DFT results

an extra W atom in amorphous SiOₓ with x = 1.5, charge 0, mean over cells / PBEsol on r²SCAN geometries (remark: not checked against measurements; the glass is a bond-switching model) / energy barrier to migrate 10 Å from the most stable site 3.53 eV
excess Y atom in non-crystalline La2O3, charge: +3, configurational average over supercells / HSE06 on r²SCAN geometries (remark: not checked against measurements; a learned potential made the glass; a saddle is unconfirmed; the glass settles at the lowest site, which raises the barrier; a lower path may be missing) / energy barrier to migrate 10 Å from the most stable site 5.84 eV
excess Pt atom in non-crystalline Si2N2O, charge: 0, configurational average over supercells / r²SCAN (remark: not checked against measurements; a learned potential made the glass; the guest binds to a flaw of the glass in some cells) / energy barrier to migrate 10 Å from the most stable site 3.13 eV
excess Co atom in non-crystalline Ta2O5, charge: 0, configurational average over supercells / DD-PBE0 on r²SCAN geometries (remark: not checked against measurements; a learned potential made the glass; charge or spin leaves the guest in some cells; an electronic state is unsure) / energy barrier to migrate 10 Å from the most stable site 0.94 eV
an extra Ru atom in amorphous Hf2Si2O5N2, charge +1, mean over cells / PBEsol on r²SCAN geometries (remark: not checked against measurements; a learned potential made the glass; a lower path may be missing; an electronic state is unsure) / energy barrier to migrate 10 Å from the most stable site 2.35 eV
interstitial Al in a-Si:H with 10 at.% H, charge: +1, configurational average over supercells / HSE06 on r²SCAN geometries (remark: not checked against measurements; a learned potential made the glass; a saddle is unconfirmed; may be too low, as a lower state was found; a lower path may be missing) / energy barrier to migrate 10 Å from the most stable site 1.86 eV
excess Mo atom in non-crystalline Hf2Si2O5N2, charge: +2, configurational average over supercells / DD-PBE0 on r²SCAN geometries (remark: not checked against measurements; a learned potential made the glass) / energy barrier to migrate 10 Å from the most stable site 3.55 eV
excess Mn atom in non-crystalline HfSiO4, charge: 0, configurational average over supercells / DD-PBE0 on r²SCAN geometries (remark: not checked against measurements; a learned potential made the glass; a lower path may be missing) / energy barrier to migrate 10 Å from the most stable site 2.19 eV